amorphous InGaZnO4 (cooled at 270 K/ps), In atom (bonded to 5 O; 3.74 Å from the defect) at interstitial H (charge -1; as a hydroxyl; nearest metals Ga at 2.5 Å, In at 2.7 Å, Zn at 3.0 Å, In at 3.4 Å and In at 3.5 Å); HSE06 on r2SCAN geometries (remark: such values missed their lab check, which had only other elements; a learned potential made the glass; it may ionize in a larger cell; metals trap two of the electrons, and in HSE06 such forms are almost never as stable as charge +1); quadrupole coupling C_Q of ¹¹⁵In -247 MHz